Q: What does HSE06 on r2SCAN geometries give for Si_Al substitutional defect at a 90° Shockley partial with Al core in aluminium arsenide (#216) (Burgers vector 1/6⟨112⟩, line along ⟨110⟩, glide plane (111), core structure: glide set, with the double-period reconstruction, one defect per 16.1 Å of line) (remark: the same calculation in r2SCAN missed its lab check in Si; includes the potential of a charged line, which depends on the cell)?
A: The binding energy to the dislocation (positive if they attract, Fermi level 0.94 eV above the valence band) is 1.16 eV and the binding energy to the dislocation (positive if they attract, Fermi level 1.68 eV above the valence band) is 1.16 eV.